According to r2SCAN, the Sc–vacancy complex (Sc_Mg–V_O) in magnesium oxide (charge +1) (remark: such values missed their lab check, which had only other elements; the frozen core may make Mg's shifts 10 to 20% too large) has an initial-state E_B(defective) − E_B(pristine) for Mg 2p, averaged over 4 atoms 2.4 Å from the defect center of 0.43 eV, an initial-state Mg 2p core-level binding-energy shift relative to the perfect crystal (single atom 3.2 Å from the defect center, lower value of the 2 inequivalent sites at that distance) of 0.39 eV and an initial-state ΔE_B(Mg 2p) w.r.t. perfect crystal (avg. of 3 atoms at r = 3.2 Å from defect center, higher-valued of 2 site types at this r) of 0.47 eV.